First-principles data

Task: estimate the r2SCAN+D4 result for Li4(OH)2Se (C2/m).
Answer: ρ$_{calc}$ 1.95 g cm⁻³ and energy above the lowest-energy combination of other phases 82 meV/atom